Relaxed structures from a DFT study of interstitial F near the interface of amorphous HfO2 on amorphous InGaZn4O7

They can include metastable forms and reference structures, such as a clean host or a free molecule. Learned potentials proposed many of the starting structures, and made any amorphous part.

A periodic cell (FGa11Hf40In11O157Zn44, charge +1), relaxed in HSE06:
264
Lattice="11 0 0 0 11 0 0 0 26.5684" pbc="T T T"
F 4.338 8.658 0.279
O 0.018 7.147 0.56
O 2.96 6.582 0.686
In 1.415 2.5 0.869
O 9.685 9.495 0.855
O 6.667 8.987 0.998
Zn 0.156 10.765 1.048
Zn 7.354 7.135 1.086
O 6.166 5.574 1.292
Zn 5.928 1.856 1.444
O 5.146 0.038 1.541
O 1.317 4.479 1.461
O 1.838 9.928 1.579
In 7.972 10.489 1.605
Zn 2.673 8.267 1.713
O 10.841 1.567 2.027
Zn 4.43 6.021 1.997
Zn 3.295 0.07 2.183
Zn 10.156 7.914 2.176
O 7.803 1.419 2.319
O 2.608 1.868 2.481
O 5.4 3.277 2.601
O 8.894 4.119 2.695
Zn 6.92 4.418 2.701
Zn 5.521 9.14 2.663
Ga 9.287 2.357 2.786
O 8.425 7.248 2.775
O 4.213 7.788 2.92
Zn 1.46 5.165 3.214
O 3.446 5.41 3.614
O 0.117 6.514 3.65
O 7.058 9.973 3.611
Zn 0.975 1.85 3.729
In 3.728 3.218 3.73
O 10.261 9.179 3.914
O 4.022 10.54 4.004
In 9.044 5.716 4.128
Zn 5.796 0.275 4.409
O 1.721 3.535 4.433
O 9.969 1.879 4.513
Zn 8.242 8.713 4.485
O 7.096 4.898 4.625
O 2.184 8.35 4.558
Ga 3.595 6.997 4.677
Zn 10.161 10.945 4.741
Ga 0.397 7.957 4.771
O 5.016 2.086 5.031
O 1.297 0.305 5.092
Ga 2.749 10.021 5.164
Zn 6.371 3.381 5.489
O 8.3 7.198 5.672
O 5.064 7.392 5.709
Zn 1.059 4.693 5.913
O 10.06 4.971 5.856
Zn 9.58 3.075 6.107
Zn 6.539 6.156 6.101
O 8.903 10.399 6.109
O 2.421 6.102 6.239
O 6.019 10.865 6.387
Ga 1.204 1.356 6.646
O 0.104 7.933 6.574
O 7.78 2.426 6.724
Zn 4.688 1.329 6.776
Zn 5.37 8.993 6.758
Ga 7.701 0.515 6.94
O 0.487 3.003 6.921
O 5.364 4.514 6.888
O 3.299 9.496 6.876
In 9.475 6.576 7.329
O 2.868 1.127 7.395
Zn 10.211 9.57 7.375
Zn 3.725 5.31 7.509
Zn 2.006 7.681 7.557
O 0.111 0.314 7.697
O 7.636 5.542 7.979
In 6.588 3.676 8.423
O 6.353 8.353 8.358
O 5.251 2.039 8.504
Ga 2.677 10.47 8.467
O 7.715 0.272 8.744
Zn 0.653 3.894 8.724
O 10.694 5.58 8.726
O 9.405 8.393 8.742
O 3.492 6.909 8.845
O 1.458 9.114 8.828
O 2.621 4.163 8.895
Zn 3.332 2.37 9.212
Ga 0.259 0.928 9.436
Zn 4.646 8.361 9.472
Zn 5.753 0.544 9.608
In 6.755 6.473 9.611
O 4.202 10.258 9.591
O 2.059 0.788 9.82
O 10.7 2.596 9.807
In 7.717 9.354 9.793
O 5.359 4.918 10.021
In 10.946 8.948 10.29
Zn 8.264 1.369 10.418
O 7.372 3.139 10.392
O 10.133 10.876 10.373
In 3.312 5.526 10.454
Ga 10.292 5.934 10.457
O 8.444 6.129 10.867
O 6.079 8.003 10.854
O 4.082 2.102 11.037
O 0.533 7.138 11.062
O 6.916 10.991 11.078
Zn 5.574 3.366 11.354
O 8.944 8.875 11.476
In 3.339 10.995 11.525
Zn 8.438 4.279 11.618
O 10.436 4.565 11.702
Zn 10.774 2.636 11.764
O 1.607 9.824 11.927
O 3.716 6.946 12.03
O 2.315 4.62 12.077
Zn 2.062 7.974 12.162
Zn 9.434 10.632 12.223
O 9.086 1.609 12.27
Zn 2.75 2.684 12.391
Zn 8.313 7.396 12.535
Ga 5.173 7.962 12.561
O 4.717 9.751 12.579
Zn 6.378 10.793 12.924
O 1.026 1.848 12.968
Zn 0.556 5.463 13.071
O 5.147 4.021 13.161
O 3.715 0.95 13.445
O 6.551 7.036 13.403
O 8.189 4.11 13.542
Zn 3.481 5.102 13.636
Zn 1.06 10.873 13.683
O 6.545 1.625 13.764
Ga 8.27 2.282 13.834
O 1.404 7.13 13.771
Zn 6.5 5.095 13.95
O 9.568 6.66 13.864
O 10.216 9.979 13.858
Zn 10.755 8.13 14.316
O 7.162 9.598 14.268
O 2.955 3.207 14.398
O 10.934 4.272 14.635
Zn 4.083 10.266 14.592
Hf 4.809 2.236 14.66
O 4.518 8.197 14.704
O 2.196 9.737 14.899
Hf 1.138 2.696 14.976
O 9.301 1.527 15.151
Hf 9.284 5.269 15.338
Hf 8.745 10.333 15.341
O 3.1 5.761 15.449
Hf 2.584 7.721 15.415
Hf 6.509 7.841 15.503
O 0.968 0.861 15.589
O 7.268 5.892 15.595
O 4.788 0.685 15.993
O 5.09 3.761 16.029
O 0.647 7.971 16.149
O 8.485 8.341 16.059
O 8.206 3.765 16.217
O 7.562 0.452 16.55
O 10.235 10.013 16.605
O 1.831 3.308 16.809
Hf 1.294 10.274 16.846
O 5.396 6.558 17.01
O 5.883 9.091 16.984
Hf 3.391 4.617 17.113
O 9.827 6.032 17.127
Hf 8.755 2.069 17.185
O 2.904 8.741 17.197
Hf 6.598 4.694 17.35
Hf 10.068 8.043 17.423
Hf 5.864 0.053 17.635
O 10.251 3.51 18.047
O 1.928 0.691 18.065
Hf 4.491 7.913 18.178
O 10.143 1.039 18.299
O 7.248 2.8 18.296
O 3.006 6.21 18.331
Hf 0.905 2.298 18.51
O 4.891 4.237 18.488
O 0.263 9.399 18.642
O 7.676 5.734 18.721
O 8.702 8.618 18.863
O 4.731 9.867 18.923
O 7.476 0.212 19.024
O 5.096 1.475 19.19
O 2.321 3.788 19.217
Hf 9.53 5.067 19.178
O 0.351 6.871 19.367
Hf 9.369 10.562 19.54
O 5.668 7.451 19.865
Hf 4.186 3.219 20.078
Hf 1.877 5.678 20.065
Hf 7.201 1.93 20.265
Hf 7.687 7.731 20.337
Hf 1.065 8.748 20.341
O 8.633 3.583 20.366
O 0.62 1.988 20.518
O 2.376 10.308 20.491
Hf 4.316 10.966 20.484
O 2.772 7.568 20.633
O 10.927 4.663 20.727
O 8.966 1.066 20.844
O 8.971 6.385 20.935
O 5.902 3.35 21.108
O 10.898 10.332 21.057
O 3.309 1.652 21.152
O 3.614 4.998 21.174
O 8.472 9.42 21.222
O 6.117 0.5 21.439
Hf 9.993 2.69 21.562
Hf 4.704 7.394 21.665
Hf 1.571 0.676 21.812
O 4.616 9.449 21.84
O 10.976 7.982 22.052
O 1.405 5.938 22.308
O 6.658 8.111 22.292
Hf 10.274 5.856 22.415
O 5.866 5.887 22.597
O 7.88 2.499 22.697
Hf 9.81 9.835 22.796
O 10.852 1.155 22.942
Hf 6.556 4.026 22.935
Hf 6.322 10.148 22.86
O 1.797 3.319 23.036
O 1.726 9.737 22.966
Hf 3.011 4.753 23.129
O 10.331 3.904 23.182
O 3.524 7.093 23.316
O 8.343 5.441 23.446
Hf 1.538 7.748 23.418
O 8.199 10.837 23.529
O 4.65 3.517 23.649
O 2.36 1.022 23.776
O 8.917 8.182 23.76
Hf 7.211 7 24.034
O 5.685 0.591 24.287
Hf 0.562 2.485 24.465
O 0.065 6.714 24.508
O 5.105 8.935 24.459
Hf 7.804 1.508 24.635
O 10.843 9.616 24.674
O 6.517 8.975 24.819
Hf 4.004 1.96 24.893
Zn 9.161 4.135 24.892
O 7.189 3.573 24.954
O 2.585 5.607 24.97
Hf 1.851 10.458 24.961
O 9.562 2.086 25.11
O 5.634 6.221 25.244
O 2.28 8.457 25.215
Hf 3.889 7.156 25.44
O 2.369 2.896 25.649
Hf 9.903 8.075 25.632
O 10.988 4.113 25.736
O 3.628 0.095 25.829
O 8.248 6.978 25.914
O 0.809 0.854 26.052
Zn 5.936 4.437 26.236
Hf 5.535 10.332 26.19
O 7.265 0.44 26.344
O 5.113 2.638 26.383
Hf 1.111 5.633 26.4

A periodic cell (FGa11Hf40In11O157Zn44, net moment 1 μB), relaxed in HSE06:
264
Lattice="11 0 0 0 11 0 0 0 26.5684" pbc="T T T"
O 4.417 8.564 0.11
O 2.903 6.455 0.606
O 10.878 7.145 0.565
In 1.504 2.538 0.804
O 6.771 8.859 0.847
Zn 7.406 6.905 1.123
O 9.749 9.532 1.094
Zn 0.18 10.807 1.126
Zn 5.901 1.692 1.267
O 1.227 4.479 1.406
O 6.139 5.45 1.36
Zn 2.848 8.343 1.378
O 1.879 9.953 1.491
O 5.18 10.802 1.511
In 7.956 10.51 1.56
Zn 4.399 6.039 1.925
O 10.928 1.61 2.032
Zn 3.336 0.061 2.102
Zn 10.198 7.913 2.245
O 2.678 1.863 2.406
O 7.892 1.333 2.469
O 5.506 3.012 2.593
O 8.918 4.072 2.71
Zn 6.933 4.246 2.715
Ga 9.36 2.32 2.817
O 8.439 7.192 2.78
Zn 5.333 9.221 2.813
O 4.163 7.757 2.871
Zn 1.495 5.136 3.154
O 3.493 5.355 3.562
O 7.02 9.885 3.552
Zn 1.052 1.823 3.704
In 3.803 3.185 3.681
O 0.149 6.474 3.681
O 10.272 9.127 4.001
O 4.072 10.532 3.995
In 9.056 5.662 4.129
Zn 5.873 0.318 4.396
O 1.78 3.505 4.39
Zn 8.228 8.645 4.429
O 10.05 1.853 4.545
O 7.095 4.853 4.615
Ga 3.592 6.96 4.638
O 2.211 8.34 4.612
Zn 10.167 10.92 4.743
Ga 0.437 7.91 4.811
O 1.361 0.296 5.08
O 5.032 2.08 5.065
Ga 2.795 10.009 5.165
Zn 6.4 3.355 5.534
O 8.302 7.161 5.668
O 5.072 7.391 5.658
Zn 1.084 4.655 5.859
O 10.075 4.935 5.86
Zn 9.614 3.036 6.123
Zn 6.533 6.142 6.062
O 8.908 10.399 6.119
O 2.441 6.064 6.175
O 6.036 10.845 6.376
Ga 1.236 1.335 6.635
O 0.13 7.898 6.617
O 7.807 2.409 6.746
Zn 4.711 1.297 6.796
Zn 5.346 8.95 6.809
O 0.533 2.989 6.914
O 5.394 4.519 6.905
O 3.323 9.504 6.894
Ga 7.705 0.497 6.956
In 9.483 6.547 7.324
O 2.892 1.121 7.413
Zn 10.207 9.555 7.361
Zn 3.736 5.313 7.474
Zn 2.027 7.683 7.56
O 0.131 0.302 7.687
O 7.663 5.528 8.005
O 6.292 8.334 8.413
O 5.269 2.039 8.523
In 6.602 3.685 8.455
Ga 2.704 10.467 8.495
Zn 0.67 3.892 8.707
O 10.71 5.574 8.726
O 9.384 8.396 8.738
O 7.702 0.258 8.76
O 3.498 6.892 8.758
O 2.632 4.165 8.908
O 1.477 9.121 8.857
Zn 3.345 2.373 9.216
Ga 0.276 0.931 9.424
Zn 5.767 0.537 9.629
In 6.776 6.5 9.61
O 4.214 10.254 9.64
Zn 4.59 8.315 9.665
O 2.074 0.807 9.825
O 10.701 2.599 9.79
In 7.707 9.357 9.829
O 5.381 4.948 10.053
In 10.913 8.957 10.263
Zn 8.29 1.37 10.437
O 7.388 3.142 10.419
In 3.324 5.562 10.421
O 10.13 10.907 10.37
Ga 10.31 5.938 10.455
O 8.471 6.122 10.873
O 6.239 8.046 10.919
O 0.535 7.16 11.043
O 6.943 0.021 11.107
O 4.085 2.141 11.056
Zn 5.587 3.391 11.379
O 8.995 8.886 11.488
In 3.354 0.03 11.554
Zn 8.472 4.285 11.634
O 3.756 7.322 11.585
Zn 10.779 2.635 11.749
O 10.492 4.575 11.7
O 1.6 9.908 11.959
O 2.442 4.733 12.142
Zn 2.043 8.043 12.114
Zn 9.471 10.641 12.244
O 9.11 1.618 12.306
Zn 2.768 2.731 12.401
Zn 8.31 7.406 12.527
Ga 5.192 8.014 12.582
O 4.767 9.811 12.608
O 1.054 1.893 12.947
Zn 6.428 10.82 12.958
Zn 0.6 5.481 13.07
O 5.178 4.016 13.208
O 6.547 7.026 13.408
O 3.748 0.972 13.47
O 8.215 4.113 13.551
O 1.456 7.156 13.721
Zn 1.068 10.875 13.7
O 6.575 1.631 13.819
Zn 3.514 4.999 13.794
Ga 8.3 2.288 13.882
O 9.561 6.668 13.883
O 10.219 9.977 13.887
Zn 6.531 5.1 13.979
Zn 10.763 8.121 14.319
O 7.206 9.59 14.282
O 2.959 3.176 14.424
O 10.947 4.29 14.611
O 4.518 8.153 14.631
Zn 4.09 10.27 14.59
Hf 4.831 2.227 14.703
O 2.219 9.729 14.904
Hf 1.114 2.687 14.976
O 9.325 1.538 15.204
Hf 9.29 5.251 15.345
Hf 2.582 7.712 15.41
Hf 8.771 10.333 15.393
O 3.087 5.755 15.505
Hf 6.539 7.856 15.51
O 0.98 0.841 15.555
O 7.293 5.913 15.612
O 4.785 0.684 16.029
O 5.093 3.765 16.078
O 0.646 7.906 16.127
O 8.479 8.36 16.135
O 8.154 3.758 16.213
O 7.55 0.452 16.569
O 10.285 9.983 16.62
O 1.799 3.319 16.775
Hf 1.336 10.279 16.86
O 5.419 6.585 17.003
O 5.859 9.115 16.964
O 9.819 6.022 17.126
Hf 3.39 4.591 17.179
O 2.918 8.752 17.176
Hf 8.719 2.089 17.254
Hf 6.612 4.738 17.398
Hf 10.121 8.036 17.476
Hf 5.86 0.076 17.672
O 10.218 3.486 17.95
O 1.947 0.728 18.031
Hf 4.498 7.923 18.165
O 10.152 1.022 18.295
O 2.987 6.222 18.333
O 7.28 2.927 18.394
Hf 0.902 2.322 18.489
O 4.927 4.298 18.533
O 0.393 9.361 18.621
O 7.71 5.869 18.78
O 8.774 8.677 18.944
O 7.515 0.366 19.042
O 4.767 9.861 18.957
O 2.429 3.758 19.096
O 5.048 1.475 19.177
Hf 9.631 5.091 19.163
O 0.259 6.832 19.316
Hf 9.351 10.647 19.598
O 5.608 7.389 19.827
Hf 1.841 5.63 20.039
Hf 4.197 3.182 20.078
Hf 7.668 7.592 20.241
Hf 7.269 2.029 20.407
O 8.739 3.655 20.424
O 0.165 4.417 20.366
Hf 1.061 8.736 20.37
O 0.721 1.862 20.457
Hf 4.351 10.957 20.538
O 2.401 10.271 20.572
O 2.708 7.514 20.671
O 9.059 1.19 20.889
O 9.045 6.37 20.951
O 10.872 10.307 21.046
O 5.893 3.46 21.091
O 3.361 1.632 21.228
O 3.426 4.866 21.241
O 8.338 9.514 21.301
O 6.164 0.481 21.396
Hf 10.228 2.825 21.496
Hf 4.657 7.375 21.671
Hf 1.594 0.666 21.867
O 4.713 9.418 21.855
O 6.718 7.916 22.112
O 10.948 8.013 22.089
O 1.225 5.879 22.321
Hf 6.605 9.965 22.624
O 7.594 2.44 22.71
O 5.64 5.888 22.679
Hf 9.959 6.121 22.74
O 1.449 3.1 22.814
Hf 9.882 9.85 22.822
O 10.804 1.068 22.95
Hf 6.377 4.042 23.015
O 1.633 9.704 23.03
O 10.145 4.065 23.104
Hf 2.677 4.544 23.112
O 3.517 7.321 23.352
O 8.077 5.406 23.48
Hf 1.509 7.668 23.466
O 4.447 3.449 23.593
O 8.234 10.802 23.563
O 8.902 7.966 23.655
O 2.338 0.962 23.813
Hf 7.007 7.039 24.12
O 5.671 0.564 24.259
O 5.923 8.825 24.415
Hf 0.411 2.389 24.509
Hf 7.657 1.468 24.584
O 10.943 6.736 24.571
O 10.748 9.614 24.725
Hf 3.988 1.853 24.836
O 2.371 5.687 24.793
Zn 9.022 4.096 24.883
O 7.044 3.491 25.002
Hf 1.788 10.387 25.006
O 9.448 2.077 25.078
O 5.539 6.059 25.283
O 2.126 8.395 25.297
Hf 3.865 7.131 25.428
O 2.277 2.945 25.463
O 10.892 4.114 25.673
Hf 9.714 8.147 25.711
F 8.14 9.433 25.742
O 3.63 10.989 25.782
O 8.165 6.811 25.904
Hf 5.518 10.155 25.989
O 0.78 0.875 26.056
Zn 5.803 4.347 26.295
Hf 0.989 5.669 26.342
O 4.851 2.641 26.422
O 7.054 0.608 26.464

A periodic cell (FGa11Hf40In11O157Zn44, net moment 1 μB), relaxed in HSE06:
264
Lattice="11 0 0 0 11 0 0 0 26.5684" pbc="T T T"
F 4.319 8.684 0.374
O 10.867 7.08 0.588
O 2.887 6.601 0.66
In 1.495 2.539 0.813
O 6.678 8.963 0.884
O 9.671 9.509 0.913
Zn 0.123 10.802 1.046
Zn 7.314 7.129 1.12
O 6.146 5.567 1.343
Zn 5.899 1.853 1.399
O 1.292 4.499 1.389
O 5.244 0.007 1.502
O 1.821 9.938 1.518
In 7.904 10.508 1.551
Zn 2.62 8.269 1.768
Zn 4.384 6.05 1.939
Zn 3.349 0.083 2.007
O 10.88 1.608 1.999
Zn 10.112 7.936 2.197
O 7.83 1.44 2.253
O 2.646 1.871 2.419
Zn 5.492 9.17 2.552
Ga 9.307 2.36 2.748
O 5.469 3.203 2.685
O 8.91 4.125 2.693
Zn 6.934 4.401 2.707
O 8.39 7.241 2.806
O 4.205 7.791 2.91
Zn 1.447 5.148 3.154
O 3.433 5.4 3.574
O 7.038 9.955 3.576
Zn 1.001 1.819 3.682
In 3.736 3.206 3.71
O 0.113 6.491 3.658
O 10.255 9.156 3.93
O 3.99 10.551 3.929
In 9.049 5.7 4.133
Zn 5.761 0.249 4.378
O 1.717 3.518 4.386
Zn 8.198 8.671 4.438
O 9.961 1.864 4.486
O 2.178 8.335 4.528
O 7.112 4.872 4.645
Ga 3.599 6.981 4.649
Zn 10.13 10.936 4.715
Ga 0.395 7.936 4.775
O 1.296 0.301 5.069
O 4.981 2.062 5.053
Ga 2.751 10.017 5.112
Zn 6.349 3.353 5.467
O 8.3 7.189 5.679
O 5.056 7.364 5.704
Zn 1.061 4.67 5.874
O 10.063 4.951 5.86
Zn 9.575 3.051 6.08
Zn 6.542 6.134 6.099
O 8.904 10.404 6.114
O 2.421 6.081 6.218
O 6.011 10.84 6.369
Ga 1.203 1.332 6.632
O 0.112 7.918 6.58
O 7.773 2.409 6.724
Zn 5.362 8.969 6.748
Zn 4.683 1.298 6.786
O 3.288 9.493 6.841
Ga 7.686 0.498 6.937
O 0.492 2.983 6.9
O 5.369 4.497 6.891
In 9.479 6.558 7.326
O 2.861 1.115 7.402
Zn 10.199 9.558 7.361
Zn 3.726 5.298 7.494
Zn 2.014 7.67 7.543
O 0.13 0.287 7.701
O 7.647 5.518 7.985
O 6.349 8.331 8.35
In 6.598 3.65 8.414
O 5.253 2.019 8.511
Ga 2.682 10.455 8.459
O 7.703 0.251 8.745
Zn 0.657 3.877 8.702
O 10.699 5.564 8.724
O 9.406 8.383 8.741
O 3.501 6.891 8.825
O 1.478 9.092 8.837
O 2.625 4.149 8.896
Zn 3.336 2.354 9.217
Ga 0.272 0.912 9.438
Zn 4.651 8.339 9.48
Zn 5.759 0.526 9.618
In 6.765 6.453 9.609
O 4.208 10.24 9.585
O 2.072 0.773 9.828
O 10.712 2.582 9.799
In 7.716 9.336 9.799
O 5.369 4.902 10.028
In 10.947 8.938 10.283
Zn 8.276 1.348 10.433
O 7.384 3.12 10.393
In 3.323 5.519 10.447
O 10.135 10.872 10.379
Ga 10.3 5.917 10.456
O 6.111 7.995 10.849
O 8.454 6.11 10.871
O 4.096 2.087 11.046
O 0.534 7.128 11.059
O 6.929 10.98 11.091
Zn 5.588 3.357 11.364
O 8.958 8.862 11.478
In 3.352 10.98 11.536
Zn 8.451 4.259 11.625
O 10.453 4.55 11.698
Zn 10.783 2.618 11.761
O 1.611 9.823 11.929
O 3.728 6.989 11.962
O 2.348 4.621 12.088
Zn 2.064 7.972 12.159
Zn 9.442 10.612 12.243
O 9.099 1.595 12.294
Zn 2.769 2.673 12.391
Zn 8.33 7.382 12.542
Ga 5.19 7.955 12.559
O 4.745 9.742 12.569
O 1.051 1.83 12.947
Zn 6.395 10.788 12.946
Zn 0.576 5.451 13.068
O 5.171 4.013 13.176
O 6.565 7.035 13.409
O 3.763 0.922 13.466
O 8.199 4.094 13.545
Zn 3.494 5.054 13.671
Zn 1.063 10.849 13.689
O 6.562 1.614 13.792
O 1.424 7.116 13.765
Ga 8.289 2.268 13.87
O 9.574 6.645 13.879
O 10.219 9.957 13.878
Zn 6.514 5.092 13.973
Zn 10.765 8.106 14.345
O 7.199 9.601 14.29
O 2.975 3.173 14.388
O 10.941 4.251 14.606
Zn 4.095 10.249 14.607
Hf 4.831 2.222 14.691
O 4.539 8.198 14.709
O 2.207 9.708 14.887
Hf 1.143 2.676 14.968
O 9.315 1.518 15.192
Hf 9.29 5.229 15.335
Hf 2.599 7.697 15.42
Hf 8.775 10.328 15.393
O 3.125 5.743 15.456
Hf 6.542 7.856 15.52
O 0.99 0.838 15.563
O 7.293 5.903 15.601
O 4.798 0.691 16.04
O 5.12 3.759 16.061
O 8.496 8.349 16.121
O 8.163 3.744 16.208
O 0.669 7.916 16.154
O 7.564 0.444 16.585
O 10.29 9.981 16.625
O 1.839 3.307 16.765
Hf 1.342 10.269 16.853
O 5.431 6.585 17.01
O 5.9 9.112 17.008
Hf 3.414 4.598 17.147
O 9.828 6.014 17.106
O 2.936 8.764 17.179
Hf 8.738 2.081 17.251
Hf 6.624 4.729 17.384
Hf 10.133 8.026 17.478
Hf 5.874 0.08 17.686
O 10.251 3.48 17.928
O 1.963 0.71 18.039
Hf 4.513 7.937 18.168
O 10.172 1.025 18.303
O 2.994 6.224 18.307
O 7.299 2.926 18.387
Hf 0.932 2.312 18.486
O 4.941 4.296 18.516
O 0.408 9.36 18.626
O 7.728 5.874 18.765
O 8.783 8.675 18.933
O 4.776 9.873 18.985
O 7.532 0.365 19.058
O 2.45 3.764 19.091
Hf 9.664 5.083 19.138
O 5.09 1.482 19.208
O 0.268 6.815 19.286
Hf 9.373 10.646 19.601
O 5.609 7.371 19.835
Hf 1.859 5.634 20.02
Hf 4.216 3.195 20.074
Hf 7.68 7.56 20.198
Hf 7.29 2.043 20.412
O 8.768 3.651 20.398
O 0.188 4.422 20.357
Hf 1.092 8.766 20.371
O 0.764 1.873 20.465
Hf 4.408 10.97 20.583
O 2.726 7.514 20.668
O 2.455 10.269 20.656
O 9.081 1.192 20.891
O 9.054 6.35 20.92
O 10.908 10.329 21.036
O 5.915 3.501 21.083
O 3.399 1.651 21.237
O 3.442 4.871 21.249
O 8.387 9.504 21.291
O 6.212 0.504 21.442
Hf 10.25 2.824 21.485
Hf 4.675 7.379 21.681
Hf 1.639 0.699 21.902
O 4.82 9.403 21.857
O 10.958 7.995 22.049
O 6.769 7.857 22.103
O 1.252 5.869 22.325
Hf 6.753 9.916 22.56
O 7.628 2.49 22.687
Hf 9.951 6.115 22.703
O 1.486 3.091 22.843
O 5.584 5.916 22.789
Hf 9.98 9.885 22.859
O 10.839 1.099 22.952
Hf 6.395 4.077 23.006
O 10.15 4.091 23.066
Hf 2.707 4.548 23.126
O 1.483 9.714 23.069
O 3.501 7.467 23.36
Hf 1.487 7.645 23.434
O 8.096 5.479 23.494
O 4.474 3.496 23.626
O 8.297 10.846 23.551
O 8.964 8.048 23.679
O 2.427 0.936 23.847
Hf 7.023 7.11 24.165
O 5.632 0.758 24.394
Hf 0.438 2.383 24.534
O 10.925 6.68 24.547
O 6.365 9.021 24.475
Hf 7.684 1.494 24.557
O 3.889 9.544 24.738
O 2.458 5.757 24.795
O 10.68 9.737 24.805
Hf 4.014 1.95 24.932
Zn 9.06 4.113 24.86
O 7.068 3.584 24.989
Hf 1.889 10.35 25.039
O 9.468 2.125 25.074
O 5.471 6.351 25.384
Hf 3.746 7.366 25.438
O 1.809 8.274 25.379
O 2.281 3.024 25.482
O 10.921 4.139 25.657
Hf 9.852 8.113 25.675
O 8.164 7.052 25.922
Hf 5.559 10.269 25.991
O 3.577 0.205 26.097
O 0.827 0.891 26.056
O 7.271 0.4 26.273
Zn 5.83 4.507 26.26
Hf 1.04 5.682 26.33
O 4.942 2.773 26.49
